{"compound": "Cs₂NaCrF₆", "space_group": "Fm-3m, #225", "method": "HSE06", "computed electronic band gap [eV]": 5.73}
{"compound": "(110)-oriented VNi surface", "space_group": "P4/mmm, #123", "system": "7.0 Å thin film", "method": "LDA", "work function φ [eV]": 4.60}
{"compound": "chalcopyrite CuInS2", "space_group": "I-42d", "system": "Zr substituting for Cu, 1 in 8", "method": "r2SCAN", "lattice parameter along the a axis [Å]": 5.598, "lattice parameter c [Å]": 11.25, "average distance from the dopant site to its 4 nearest neighbors [Å]": 2.513, "relative change in volume per atom [%]": 3.916}
{"compound": "CoAsS", "space_group": "P2₁3, #198", "method": "DSH", "median optical excitation energy [eV]": 4.303}
{"compound": "Hf2ZrCo3", "space_group": "P4/mmm", "system": "Cu substituting for Co (14-fold site), 1 in 12", "method": "PET-OMat-S (machine-learned potential)", "ΔE_sub [eV]": 0.59}
{"compound": "TiIrCoGe", "space_group": "I-4m2", "system": "neutral Ge-on-Co antisite, 32-atom cell, from the pure elements", "method": "vdW-DF-C09", "remark": "doubtful: it includes the strain energy of another functional's geometry", "E_f [eV]": 2.11}
{"compound": "InCrS₃", "system": "sheet", "method": "MS0", "largest local magnetic moment (spin contribution) [μ_B]": 2.953}
{"compound": "Ni₇PtSi₄", "space_group": "I-42m, #121", "method": "r2SCAN", "bulk modulus B [GPa]": 189}
{"compound": "RbCaH₂F", "space_group": "P4/mmm, #123", "system": "K-on-Rb substitution, on 1 of 6 sublattice sites", "method": "PBEsol", "ΔE_sub [eV]": 0.09}
{"compound": "Ti₂MnIr₂NiAl₂", "space_group": "P-4m2, #115", "system": "Au-on-Ir substitution (site 1 of 2), on 1 of 8 sublattice sites", "method": "r²SCAN+SOC", "ΔE_sub [eV]": 1.67}
{"compound": "PbO₂", "system": "(110) film, thickness ~9 Å, S replacing the outermost O atoms", "method": "PBEsol", "valence band maximum below the vacuum level [eV]": 6.63}
{"compound": "NiAg₈In₅", "space_group": "Amm2, #38", "method": "r2SCAN", "formation energy [eV/atom]": 0.00}
{"compound": "(110)-oriented L21 ScCu₂Al surface", "system": "8.7 Å thin film", "method": "HSE06", "remark": "doubtful: it includes the strain energy of another functional's geometry", "γ_surf [J m-2]": 1.57}
{"compound": "CrPt₄", "space_group": "C2/m, #12", "system": "Zn-on-Pt substitution (site 1 of 2), on 1 of 24 sublattice sites", "method": "r2SCAN", "ΔE_sub [eV]": -0.96}
{"compound": "(110)-oriented GaAl₂P₃ surface", "space_group": "C222₁, #20", "system": "10.4 Å thin film", "method": "HSE06", "valence band maximum below the vacuum level [eV]": 5.99}
{"compound": "Ti₃Co₂Al₃", "space_group": "P-62m, #189", "method": "r2SCAN", "volume [Å³ per atom]": 14.5}
{"compound": "MnFe₈Pt₂Pd", "space_group": "Pm, #6", "system": "neutral Mn antisite on the Fe site (site 2 of 5), 24-atom simulation cell", "method": "PBEsol", "remark": "not the ground state", "largest local magnetic moment (spin contribution) [μ_B]": 3.067}
{"compound": "In5Ga3Se4S4", "space_group": "P3m1", "system": "neutral In vacancy (site 1 of 5), 48-atom cell, from the pure elements", "method": "MACE-MPA-0+D3(BJ) (machine-learned potential)", "E_f [eV]": 1.96}
{"compound": "Pt₂In₃", "space_group": "P-3m1, #164", "method": "LDA", "DOS within ~0.4 eV of EF [states/eV per atom]": 0.272}
{"compound": "Heusler Co₂MnGa", "method": "BEEF-vdW", "DOS within ~0.4 eV of EF [states/eV per atom]": 0.801, "near-EF spin polarization [%]": 40.08, "largest local magnetic moment (spin contribution) [μ_B]": 2.796, "expt.": "ordered moment 3 μB (L21, for Mn)"}
{"compound": "Mg2Sc2Ir4B", "space_group": "I4/mmm", "method": "r²SCAN+SOC", "remark": "doubtful: it includes the strain energy of another functional's geometry", "formation energy [eV/atom]": -0.73}
{"compound": "(10-10)-oriented Sc₂ZrN₃ surface", "space_group": "P-3m1, #164", "system": "13.8 Å thin film", "method": "HSE06", "DOS within ~0.2 eV of EF [states/eV per atom]": 0.104}
{"compound": "BeHg₂Te₃", "space_group": "P1, #1", "system": "Cd-on-Hg substitution (site 2 of 4), on 1 of 8 sublattice sites", "method": "mTASK", "computed maximum gap around the Fermi energy [eV]": 0.940, "computed energy separation between the highest filled and lowest empty states [eV]": 0.940}
{"compound": "SrMgPdZn", "space_group": "R3m, #160", "system": "K-on-Sr substitution, on 1 of 13 sublattice sites", "method": "rev-vdW-DF2", "remark": "doubtful: it includes the strain energy of another functional's geometry", "ΔE_sub [eV]": 1.14}
{"compound": "(001)-oriented Ba₃CaMg surface", "space_group": "Cmcm, #63", "system": "12.5 Å thin film", "method": "PBEsol", "computed electronic band gap [eV]": 0.00}
{"compound": "Ba2ZnReO6", "space_group": "Fm-3m", "system": "neutral Re vacancy, 40-atom cell", "method": "PBEsol", "net μ_spin per cell [μ_B]": 0.939, "largest local magnetic moment (spin contribution) [μ_B]": 0.084}
{"compound": "BeO", "space_group": "F-43m", "system": "(110) surface, 5.4 Å film", "method": "HISS", "E_vac − E_CBM [eV]": 1.02, "expt.": "BeO (P63mc): electron affinity 1.5 eV"}
{"compound": "CrAlSe₃", "space_group": "P2₁/m, #11", "system": "sheet, number of layers: 2", "method": "LDA", "conduction-band effective mass [mₑ]": 0.72}
{"compound": "Ag5Al", "space_group": "Pmmn", "system": "Zn substituting for Al, 1 in 4", "method": "r2SCAN", "DOS within ~0.4 eV of EF [states/eV per atom]": 0.278}
{"compound": "(010)-oriented Sc₃GeTe₂ surface", "space_group": "C2/c, #15", "system": "12.0 Å thin film", "method": "HSE06", "remark": "doubtful: it includes the strain energy of another functional's geometry", "γ_surf [J m-2]": 1.39}
{"compound": "(100)-oriented Ba₂Sc₂Sb₂P surface", "space_group": "I4/mmm, #139", "system": "9.8 Å thin film", "method": "HSE06", "DOS within ~0.2 eV of EF [states/eV per atom]": 0.407}
{"compound": "Ti₅Pt₅Ge₂Si₃", "space_group": "Imm2, #44", "system": "neutral Ge antisite on the Si site (site 2 of 2), pure-element reservoirs, 30-atom supercell", "method": "r2SCAN", "E_f [eV]": 0.25}